## CaTiGe$_2$O$_6$ (space group P$\bar{1}$, no. 2), non-spin-polarized
r2SCAN results
formation energy from the elements: -2.5 eV per atom

## NaMgBO3 (space group P63/mmc)
r2SCAN results
formation energy from the elements: -2.6 eV per atom

## HfNbB$_4$ (space group Immm, no. 71)
Eliashberg theory (on r²SCAN's linear response, with PBEsol's spin-orbit correction) results
λ⟨ω²⟩ (r2SCAN, with any SOC correction): 1025 meV²
ω$_{log}$ (r2SCAN, with any SOC correction): 36.2 meV

## titanium(IV) carbonate (space group Pa$\bar{3}$, no. 205), temperature: 300
r2SCAN results
highest principal lattice thermal conductivity (LTC) at 300 K from an r2SCAN phonon BTE calculation: 1.38 W/m·K
isotropic average of the lattice thermal conductivity tensor at 300 K without isotopic disorder (phonon Boltzmann equation, r2SCAN meta-GGA): 1.38 W/m·K
four-phonon contribution to the total scattering rate of heat-carrying phonons at 300 K (BTE, r2SCAN): 33.2 %
Λ at κ$_{cum}$/κ$_L$ = 0.5 (r2SCAN phonon BTE, 300 K): 2.8 nm
BTE-calculated LTC along the a axis at 300 K using r2SCAN: 1.38 W/m·K
phonon thermal conductivity along b at 300 K from r²SCAN Boltzmann transport calculations: 1.38 W/m·K

## silver titanate (space group C2/c, no. 15)
PBEsol, harmonic results
minimum PBEsol ω$_{opt}$ at Γ (< 0 if imaginary): 19 cm^-1
PBEsol maximum zone-center phonon frequency without the nonanalytic term: 710 cm^-1
lowest phonon frequency at cell-doubling q-points (PBEsol, negative if imaginary): 18 cm^-1
most negative imaginary-mode wavenumber calculated with the PBEsol functional (0 if none): 0 cm^-1
ω$_{max}$ (PBEsol phonons): 722 cm^-1
centroid of the PBEsol phonon density of states: 276 cm^-1

## BaAu2GeS4 (space group I222), (010) surface
r²SCAN+rVV10 results
E$_{vac}$ − E$_{VBM}$: 5.9 eV

## PbTi$_2$O$_5$ (space group Pmmn, no. 59)
r2SCAN results
mass per unit volume: 5.78 g cm⁻³
energy relative to competing phases: 39 meV/atom
cohesive energy: 6.10 eV per atom

## Cu$_2$CdGeSe$_3$S (space group Cm, no. 8)
r2SCAN results
BTE-calculated LTC along the a axis at 300 K using r2SCAN: 4.41 W/m·K
phonon thermal conductivity along b at 300 K from r²SCAN Boltzmann transport calculations: 3.91 W/m·K
κ$_L$ along c at 300 K (r2SCAN-BTE): 4.04 W/m·K
Λ at κ$_{cum}$/κ$_L$ = 0.5 (r2SCAN phonon BTE, 300 K): 160.3 nm
isotropic average of the lattice thermal conductivity tensor at 300 K without isotopic disorder (phonon Boltzmann equation, r2SCAN meta-GGA): 4.01 W/m·K
four-phonon contribution to the total scattering rate of heat-carrying phonons at 300 K (BTE, r2SCAN): 15.2 %